First-principles data

Within r²SCAN, PbBi₂O₆ in P4₂/mnm is found to have an enthalpy of formation of -1.0 eV atom⁻¹.